DFT results

When adsorbed C atom on RuAl(110) with mixed Al–Ru termination is calculated with rev-vdW-DF2, the closest C(ads)–Ru(surf) contact is 1.85 Å and the closest C(ads)–Al(surf) contact is 2.43 Å.